Computed values

| Formula | Space group | Case | Theory | Remark | Energy change ΔE on forming the pair from isolated defects [eV] |
|---|---|---|---|---|---|
| H₄Mn₂P₂SO₉ | P1 | two widely spaced dopants | HSE06 | not the ground state; doubtful: it includes the strain energy of another functional's geometry | 0.311 |